{"formula": "BiPd3Ca2", "sg": "R-3m", "case": "H_i (q = 0) center, 24-atom host supercell, chemical potentials taken from the elemental phases", "xc": "r2SCAN", "formation energy E_f [eV]": -0.17}
{"formula": "V3NbTa4C8", "sg": "Pmm2", "case": "Vac_C (q = 0) center (site 3 of 6), 32-atom host supercell, chemical potentials taken from the elemental phases", "xc": "PBEsol", "formation energy E_f [eV]": 0.14}
{"formula": "Ti4AuInN2", "sg": "P-6m2", "case": "neutral Au vacancy, 32-atom cell, from the pure elements", "xc": "PET-OMat-S (machine-learned potential)", "formation energy E_f [eV]": 1.81}
{"formula": "GaIn3Se3S", "case": "V_Se (q = 0) center (site 3 of 3) in a sheet, 32-atom host supercell, chemical potentials taken from the elemental phases", "xc": "SevenNet-l3i5+D3(BJ) (machine-learned potential)", "formation energy E_f [eV]": 1.58}
{"formula": "Al2Ga5InN8", "sg": "P-4m2", "case": "Al_i (q = 0) center, 32-atom host supercell, chemical potentials taken from the elemental phases", "xc": "LDA", "remark": "doubtful: it includes the strain energy of another functional's geometry", "formation energy E_f [eV]": 5.31}
{"formula": "ZnSn7O8", "sg": "Amm2", "case": "V_Sn (q = 0) center (site 5 of 5), 32-atom host supercell, chemical potentials taken from the elemental phases", "xc": "r²SCAN+D3(BJ)", "formation energy E_f [eV]": 2.93}
{"formula": "BiSn4Te5", "sg": "R-3m", "case": "Bi_Te (q = 0) center (site 1 of 3), 30-atom host supercell, chemical potentials taken from the elemental phases", "xc": "r2SCAN", "formation energy E_f [eV]": 0.42}
{"formula": "Cd2Mg2SeTe3", "sg": "C2", "case": "V_Mg (q = 0) center (next to 1 Se and 3 Te), 32-atom host supercell, chemical potentials taken from the elemental phases", "xc": "PET-OMat-S (machine-learned potential)", "formation energy E_f [eV]": 3.50}